Benchmark for LiF (Fm-3m)

Band gap. Calculations give 10.43 eV with r2SCAN+rVV10, 11.83 eV with DFT-HSE06 and 16.02 eV with dielectric-dependent hybrid r2SCAN. Measurements give 13.6 eV (direct), 13.7 eV (single crystal, optical absorption) and 14.2 eV (bulk).